Simulation summary

intermetallic BaPt2Al2 [No. 139] | optPBE-vdW | atomic volume: 22 Å³/atom
titanium niobium carbide Ti5NbC3 [No. 157] | GFN1-xTB (tight binding) | atomic volume: 12 Å³/atom
intermetallic CaMgAu2 [No. 12] | PET-OMat-S (machine-learned potential) | atomic volume: 22 Å³/atom
Ti4AlAsN2 [No. 187] | AM05 | atomic volume: 13 Å³/atom